DFT results

1. Ti$_{2}$MoPd intermetallic in P4/mmm, Cr-on-Mo substitution, site fraction 1/8: MS0 density of states within about 0.4 eV of the Fermi energy 0.697 states/eV per atom